According to r2SCAN meta-GGA, orthorhombic indium mercury telluride (In4HgTe3) in Pmmm, orthorhombic has a DOS within ~0.4 eV of E_F of 0.399 states/eV per atom.
According to GGA-PBEsol, tetragonal lithium lutetium oxide (LiLuO2) in I4_1/amd, tetragonal has a conduction-band effective mass of 0.42 m₀.
According to MACE-MPA-0 (machine-learned potential), Ni2Au3CuSn6 in P-31c has a mean atomic volume of 21 Å³ per atom.
According to PBE0, tetragonal Ca2HSb in P4/nmm, tetragonal has a calculated min. direct gap of 2.507 eV.
At the mBEEF level, tetragonal magnesium scandium zirconium oxide (MgSc2ZrO) in P4/mmm, tetragonal shows a ΔH_f of -1.2 eV/atom.
At the r2SCAN meta-GGA level, rhombohedral tungsten cobalt nickel silicide (W2Co3NiSi6) in R3m, rhombohedral shows a density of 7.971 g/cm3, an average nearest-neighbor distance ⟨d_NN⟩ of 2.302 angstrom, a length of lattice vector a of 3.800 angstrom, a cell length c of 38.56 angstrom and a mean W-site bond distance (CN = 10) of 2.667 angstrom.
At the TASK level, trigonal MoRe2Se2Te4 in P3m1, trigonal shows a magnetization M of 0.2 μB per atom.
According to r2SCAN+rVV10, monoclinic S3SeSn2Te2V in Cm, monoclinic has a spin polarization near the Fermi level of 33.51 % and a maximum spin magnetic moment on a single atom of 1.449 μB.
At the r2SCAN meta-GGA level, rhombohedral GeO4Sc2 in R-3m, rhombohedral (at 4.5 GPa) shows a relative volume change of -6.957 %.
At the MS0 level, orthorhombic GeO8Sr4Ti in Cmmm, orthorhombic (remark: doubtful) shows a harmonic average of the effective mass of holes over crystal directions of 1.470 m₀.
According to r2SCAN+rVV10, monoclinic C5FeSe5 in C2/c, monoclinic has a conduction-band effective mass of 3.08 m₀.
At the HSE06 hybrid DFT level, trigonal Al4As3In2P3 in P3m1, trigonal (biaxially strained by -1.5% in the (0001) plane) shows a conduction-band effective mass of 0.32 m₀.